First-principles data

We ran DFT-r2SCAN on triclinic Rb2Ir2F13 (rubidium iridium fluoride) (space group P-1, #2) and found that its net magnetization is 0.29 μ_B/atom.
We ran DFT-PBE on orthorhombic CsBaInSe3 (cesium barium indium selenide) (space group Cmcm, #63) and found that its net magnetization is 0.00 μ_B/atom.